Calculated properties

PBE predicts that orthorhombic AuSn8Sb (space group C222, orthorhombic) ((001)-plane biaxial strain: -1.6%) has a strain energy of 2.081 meV atom⁻¹ and a ⟨σ∥⟩ (tension positive) of -0.637 GPa.
PBE gives rhombohedral Al2B3N5 (space group R3m, rhombohedral) an electron effective mass of 0.45 m_0.
PBEsol predicts that alpha-yttrium trialuminide ((0001)-plane biaxial strain: -2.4%) has a lattice parameter along the a axis of 6.081 angstrom, a lattice constant c of 4.641 angstrom, a mass density of 3.796 g/cm³, an average distance from each atom to its closest neighbor of 2.814 angstrom, a minimum distance from Al to its nearest neighbors of 2.747 angstrom and a maximum distance from Al to its first-shell neighbors of 3.334 angstrom. Experiment gives unstrained YAl3 (Ni3Sn type, P63/mmc) a = 6.276, c = 4.582 Å (single crystal, X-ray diffraction). Experiment gives unstrained YAl3 (phase not stated) a density of 3.613 g/cm³ (X-ray density).
MACE-MPA-0 (machine-learned potential) predicts that hexagonal Ge6SiO8 (space group P63mc, hexagonal) has an enthalpy of formation of -1.63 eV/atom.